First-principles data

fluorinated bixbyite In2O3(111) with 3.4 F/nm², ligand transfer F* + Ga(NMe2)3 → NMe2* + GaF(NMe2)2, which hands NMe2 to a top In atom (originally bonded to 3 O and 3 F), 1.78 nm² cell by RPBE//r²SCAN+rVV10 (remark: r2SCAN+rVV10 missed its lab check on barriers; a higher saddle may lie on the way; its electronic state is in doubt) -> transition-state energy relative to the adsorbed products 0.65 eV
bare TiN(100), reaction Zr(NEtMe)4 → Zr(NEtMe)3* + NEtMe* (dissociative adsorption), 1.16 nm² cell by rev-vdW-DF2//r²SCAN+rVV10 (remark: r2SCAN+rVV10 missed its lab check on barriers; a higher saddle may lie on the way; crowded by its periodic images; the saddle covers only a later part of the step; the saddle covers only part of the step) -> activation energy of the reverse reaction 0.52 eV